* Na3LuBr6 (C2): HSE06 theoretical direct band gap 5.84 eV
* WAlGaO<sub>6</sub> (P4<sub>2</sub>nm): HSE06 theoretical direct band gap 2.90 eV